Simulation summary

the aqueous equilibrium [MoO3(C2H3O2)(H2O)]⁻ ⇌ [MoO3(C2H3O2)(OH)]²⁻ + H⁺, ligand, in any protonation state: acetate by ωB97M-V/SMD//B3LYP-D4 with 12 explicit outer waters (remark: this method missed its lab check; the method's mean absolute error on like measurements is 1.6 log units; a species often fell apart among outer waters) -> pKa at 25 °C 6.1, standard Gibbs energy of reaction at 25 °C 34.8 kJ/mol
dissociation step *CH₃C(CH)CH₂ → *CH₃CCH + *CH₂ on the (111) facet of Cu by rev-vdW-DF2 -> C-C distance in the transition state (breaking bond) 2.28 Å, magnitude of the transition state's imaginary frequency (rigid slab) 244 cm-1, net Bader charge on the adsorbate in the transition state -0.80 e, zero-point correction to the forward barrier -0.10 eV
displacement of 3 H₂O from [Cd(H₂O)₇]²⁺(aq) by C₂O₄²⁻(aq) to form [Cd(C₂O₄)(H₂O)₄](aq), ligand, in any protonation state: oxalate by ωB97M-V/SMD//B3LYP-D4 with 12 explicit outer waters plus a DLPNO-CCSD(T) correction found without them (remark: the same calculation in ωB97M-V/SMD missed its lab check; the method's mean absolute error on like measurements is 2.3 log units) -> log10 of the binding constant at 25 °C 8.1
atomic H adsorbed on Si-terminated HfSi(210) (axes b < c < a) by rev-vdW-DF2 -> shortest bond from adsorbate H to surface Hf 1.99 Å
reaction Ru(C6H6)(chd)* → Ru(cyclo[CCHCHCHCHCH])(chd)* + H* on Ru(0001) precovered with 3.8 CO per nm², 1.59 nm² cell, chd: 1,3-cyclohexadiene by r2SCAN+rVV10//rev-vdW-DF2 (remark: the same calculation in rev-vdW-DF2 missed its lab check on clean surfaces' barriers) -> activation barrier from the adsorbed reactant 1.02 eV, reverse activation barrier from the separately adsorbed products 3.40 eV
a Si dangling bond (backed by three N) near the interface of Si3N4 on the polar faces of Al0.25Ga0.75N, 5.1 Å into the amorphous Si3N4 from interface 2, the N face, (000-1), of Al0.25Ga0.75N against Si3N4, total charge 0, reaction: Si• + H2 → Si-H + H by HSE06 (remark: one path at one site in one model; not checked against measurements) -> energy of the initial state relative to the neutral dangling bond alone and H2 in the gas 0.41 eV, energy of the transition state relative to the neutral dangling bond alone and H2 in the gas 0.86 eV, energy of the final state relative to the neutral dangling bond alone and H2 in the gas 0.72 eV, reaction energy from separated reactants to separated products 0.53 eV
SiH3SiH2 adsorbed on Si-terminated CoSi2(111) precovered with 3.6 CO per nm², 1.12 nm² cell by optB88-vdW//rev-vdW-DF2 (remark: the same calculation in rev-vdW-DF2 missed its lab check on clean surfaces; a bond is so stretched that an adsorbate may be little more than its pieces) -> change in adsorption energy from the clean surface (positive if weaker) 0.43 eV
niobium arsenide (I4₁md), free-standing [100] nanowire (d = 0.44 nm), 3 atoms per unit cell, composition NbAs₂ by r2SCAN -> share of the bulk's bonds lost in the ideal cut (bonds of up to 3.16 Å) 56 %, share of undercoordinated atoms in the ideal cut 100 %
OH⁻-induced splitting of SiF₃-SnH₃ (SiGeSn model cluster) at its Si–Sn bond under aqueous conditions, 3 additional explicit H₂O, etchant at 1 mol L⁻¹, associative reaction path by LC-ωPBE-D3(BJ)/SMD//B3LYP-D4 (remark: this method missed its lab check; in ωB97M-V/SMD it lies below a neighboring minimum, so is no barrier from that side) -> Gibbs energy of the fourth transition state relative to the separated reactants (H transfer, 25 °C) -53.4 kJ/mol
H₂O₂ on fluorinated β-Ga₂O₃(010) (2.9 terminal F and 8.7 bridging F per nm²), molecularly adsorbed at 0.73 per nm² by ωB97M-V//r2SCAN+rVV10 (remark: not checked against measurements; the surface is metastable, as it has a lower form; a bond of the surface opens) -> adsorption energy (negative if bound) -1.46 eV
C in place of one Si atom 4.6 Å below the Si/Ti-terminated C54-TiSi2(131) surface, axes a < b < c, C relaxes off the site by BEEF-vdW on rescaled rev-vdW-DF2 geometries (remark: the same calculation in rev-vdW-DF2 missed its lab check on pure metals) -> substitution energy (C taken from gaseous CH4 minus 2 H2, Si returned to solid Si) 4.22 eV
Si + Pd system (two neutral atoms in free space), energies in the center-of-mass system, classical scattering by the repulsive branch of the lowest state identified by scalar-relativistic CCSD(T) (remark: not checked against measurements; less sure, as one determinant describes the pair poorly) -> momentum-transfer cross section (at 300 eV) 2.27 Å², momentum-transfer cross section (at 1000 eV) 1.15 Å², momentum-transfer cross section (at 3000 eV) 0.553 Å²
a-InGaZnO (In:Ga:Zn = 3:1:2), O atom (bonded to 2 In and 1 Zn; 2.85 Å from the defect) at an O vacancy (charge 0; the missing O was bonded to 1 In, 1 Ga and 2 Zn; nearest metals In at 1.4 Å, Zn at 1.8 Å, Zn at 2.6 Å, Ga at 3.0 Å and Ga at 3.6 Å) by HSE06 on r2SCAN geometries (remark: such values missed their lab check; a learned potential made the glass) -> quadrupole coupling C_Q of ¹⁷O 5.81 MHz
the reaction cyclo[CCCHCHCH]* → CCHCHCHC* on Si-terminated NiSi2(111) by harmonic transition-state theory on r2SCAN+rVV10//rev-vdW-DF2 (remark: the same calculation in rev-vdW-DF2 missed its lab check on barriers; the surface itself rearranges) -> log10 of the backward rate constant in s⁻¹ (300 °C) 0.7
Ru(OH)(a) → Ru(a) + OH(a) on the RuAl(100) surface terminated by Al by rev-vdW-DF2 (remark: this method puts whole depositions too far uphill) -> reaction energy (each species adsorbed separately) -0.47 eV
the gas-phase ligand exchange Si(CH3)3(N(CH3)2) + Zn(C2H5)2 → Si(CH2CH3)(CH3)3 + Zn(N(CH3)2)(C2H5) by transition-state theory with Eckart tunneling on ωB97M-V//ωB97X-D3(BJ) (remark: not checked against measurements) -> log10 of the rate constant in cm³ molecule⁻¹ s⁻¹ (100 °C, high-pressure limit) -35.5, log10 of the rate constant in cm³ molecule⁻¹ s⁻¹ (200 °C, high-pressure limit) -31.7, log10 of the rate constant in cm³ molecule⁻¹ s⁻¹ (300 °C, high-pressure limit) -29.2, log10 of the rate constant in cm³ molecule⁻¹ s⁻¹ (400 °C, high-pressure limit) -27.4
W self-diffusion along the Σ19 (116)[1-10] symmetric tilt grain boundary in bcc W by r2SCAN (remark: this method missed its lab check) -> migration barrier of the W vacancy (along [1-10]) 1.08 eV, migration barrier of the W vacancy (along [33-1]) 1.28 eV, migration barrier of the W self-interstitial (along [1-10]) 1.34 eV
Mo(110) with a terrace F density of 8.0 per nm², etch step *MoF3 + *F → MoF4(g) (the Mo is an adatom, and takes F from the terrace), simulation cell with a 1.12 nm² cross-section parallel to the surface by RPBE//r2SCAN+rVV10 (remark: not checked against measurements) -> reaction energy (to the adsorbed products, before desorption) -0.32 eV
amorphous InGaZnO₄, In atom (bonded to 5 O; 2.88 Å from the defect) at an O vacancy (charge +2; the missing O was bonded to 3 In and 1 Zn; nearest metals In at 2.1 Å, Zn at 2.2 Å, In at 2.4 Å, In at 2.9 Å and Ga at 3.0 Å) by LAK on r2SCAN geometries (remark: such values missed their lab check, which had only other elements; a learned potential made the glass) -> quadrupole coupling C_Q of ¹¹⁵In -285 MHz
Os + Au system (two neutral atoms in free space), lowest state found, head-on (180° c.m. scattering), c.m. energies by scalar-relativistic Hartree-Fock (remark: not checked against measurements; lacks spin-orbit coupling, which matters here) -> distance of closest approach (at 1 eV) 2.172 Å, distance of closest approach (at 3 eV) 2.028 Å, distance of closest approach (at 10 eV) 1.802 Å, distance of closest approach (at 30 eV) 1.550 Å, distance of closest approach (at 100 eV) 1.258 Å
zinc(II) sulfide (P6₃mc), slip on (101̄0) with slip vector [0001], slip between atomic layers separated by 2.20 Å by HSE06 on r2SCAN geometries (remark: not checked against measurements; a relaxation didn't converge; the crystal came apart on this path, so it's no barrier to slip) -> unstable stacking fault energy (relaxed only along the normal) 1315 mJ/m²
gas-phase reaction Pt(MeCp)Me3 + SiH4 → Pt(MeCp)HMe2 + SiH3Me by ωB97M-V//PBE0-D3(BJ) (remark: not checked against measurements; oxidative addition wasn't searched) -> activation enthalpy at 298 K (one step, from separated reactants) 172.9 kJ/mol, Gibbs energy of activation at 298 K and 1 bar (one step, from separated reactants) 220 kJ/mol, Gibbs energy of activation at 500 K and 1 bar (one step, from separated reactants) 253 kJ/mol, Gibbs energy of activation at 700 K and 1 bar (one step, from separated reactants) 285 kJ/mol
HZO (Pc), W-for-Hf substitution next to a N-for-O substitution, C1-symmetry defect of charge +1 at a 3-fold coordinated oxygen site, polar orthorhombic structure with alternating (001) layers of hafnium and zirconium by PBEsol at r2SCAN's lattice -> bond length N-W (at the defect) 1.770 Å
the gas-phase reaction IrCp(CO)(thf) → IrCp(CO) + THF, thf: tetrahydrofuran by PBE0-D3(BJ) (remark: not checked against measurements; a ground state's spin is unsure) -> bond dissociation enthalpy at 298 K 97.1 kJ/mol, reaction entropy at 298 K and 1 bar 182 J/(mol K)
SrTiO₃ in its perovskite form, coherent (111) epilayer on SrVO₃ substrate, SG P1̄ by r2SCAN+rVV10 (remark: not checked against measurements) -> mean bond length of Sr 2.706 Å, shortest bond of Sr 2.592 Å, effective coordination number of Sr 11.4, largest displacement of Sr from its ideal site 0.01 Å, mean bond length of Ti 1.937 Å, shortest bond of Ti 1.932 Å
gas-phase dissociation Si(NSi2H6)⁺ → Si + NSi2H6⁺ (rearranged) by ωB97M-V//ωB97X-D3(BJ) (remark: not checked against measurements) -> dissociation energy at 0 K 4.12 eV
4H-SiC (P63mc), Mn on Si's site, on the 2a site with 4 C neighbours at a mean 1.88 Å by DD-RSH-CAM -> distance from the Mn atom to its nearest neighbour, C (charge -2) 2.09 Å, displacement of the Mn atom from the lattice site (charge -2) 0.01 Å
gaseous IrH(NH2)Cl3 by ωB97M-V//ωB97X-D3(BJ) (remark: a ground state's spin is unsure) -> ground-state spin multiplicity 1
a free-standing (011) film of 8 cation layers cut from polar orthorhombic (Pca21) HfO2, polar axis c, with 1 × (3 O replaced by 2 N) on each face per 37 Å² cell by r2SCAN+rVV10 (remark: not checked against measurements; the k-mesh can miss a band edge) -> ionisation energy (polarization's positive face) 4.40 eV, ionisation energy (polarization's negative face) 5.56 eV, electron affinity (polarization's positive face) 1.99 eV, electron affinity (polarization's negative face) 3.15 eV, theoretical band gap (counting any surface states) 2.41 eV
zincblende GeSi (F4̄3m), O at an interstitial site, ordered model, charge q = 0 by HSE06 (partly with r2SCAN force constants) + T-matrix and Boltzmann transport (remark: the same calculation in r2SCAN missed its lab check; from a small supercell, whose images affect the defect strongly; the real, disordered material conducts heat much less well; rough, as an atom is too loosely held to be harmonic) -> lattice thermal conductivity at 300 K (1e17 defects/cm³) 132 W/(m K), lattice thermal conductivity at 300 K (1e18 defects/cm³) 130 W/(m K), lattice thermal conductivity at 300 K (1e19 defects/cm³) 114 W/(m K), lattice thermal conductivity at 300 K (1e20 defects/cm³) 66.4 W/(m K), lattice thermal conductivity at 300 K (1e21 defects/cm³) 25.2 W/(m K)
zinc(II) oxide, Al at an interstitial site by r2SCAN -> distance from the Al atom to its nearest neighbour, O (charge +3) 1.75 Å
host Ga-O bond close to the interface of an amorphous Al₂O₃ film on amorphous In₃GaZn₂O₈, 0.4 Å into the amorphous Al2O3 from interface 1, total charge 0, reaction: Ga-O + HF → Ga-F + H-O by RPBE (remark: one path at one site in one model; no saddle lies above both ends; not checked against measurements) -> forward barrier 0.37 eV